## a free-standing (110) film of 8 cation layers cut from polar orthorhombic (Pca21) ZrO2, polar axis c, with 1 HCl taken up on each face per 37 Å² cell
r²SCAN+rVV10 results
remark: not checked against measurements
surface formation energy (mean of both faces, relative to the crystal and free HCl at 0 K): 0.7 J m-2
energy measured from the monoclinic (P21/c) bulk and a reservoir of free HCl at 0 K: 238.8 meV per cation
bulk energy of the parent phase with respect to monoclinic P21/c bulk: 34.8 meV per cation
average adsorption energy E_ads per HCl molecule, referenced to the clean slab (negative if favourable): -2.741 eV

## unsupported (011) nanosheet comprising 3 cationic layers of m-Hf0.5Zr0.5O2 (P21/c), alternating Hf and Zr planes, bare surfaces
one-shot HSE06 on r²SCAN+rVV10 orbitals and geometries results
remark: not checked against measurements
surface formation energy (mean of both faces): 1.6 J m-2
energy with respect to the bulk monoclinic (P21/c) phase: 1264.2 meV per cation

## antipolar o-HfO2 (010) film (Pbca, freestanding, 5 cation layers thick), indices in the a, b, c = 10.0, 5.2, 5.0 Å setting, adsorbate-free
r²SCAN+rVV10 results
remark: not checked against measurements
surface formation energy (mean of both faces): 2.2 J m-2
energy with respect to the bulk monoclinic (P21/c) phase: 724.6 meV per cation
bulk energy of the parent phase with respect to monoclinic P21/c bulk: 24.0 meV per cation
magnitude of the vacuum potential step across the slab: 0.00 eV

## freestanding anatase (I41/amd) TiO2 (101) slab with 4 cation layers, 2×1 cell, with 1 × (O replaced by 2 F) on each face per 39 Å² cell
r²SCAN+rVV10 results
remark: not checked against measurements
surface formation energy (mean of both faces, relative to the crystal and free HF and H2O at 0 K): 0.2 J m-2
ΔE_rxn per O exchanged for 2 F (clean-slab reference, HF consumed, H2O formed, negative if favored): -1.551 eV
magnitude of the vacuum potential step across the slab: 0.00 eV
Δ(E_vac − E_VBM) relative to the bare film (bulk VBM, mean of the two faces): 1.04 eV